DFT results

At the r2SCAN level, ordered Mg$_{0.25}$Cd$_{0.75}$S$_{0.75}$Se$_{0.25}$ (P3m1) (under 2 GPa) shows an atomic volume of 24.7 Å^3/atom.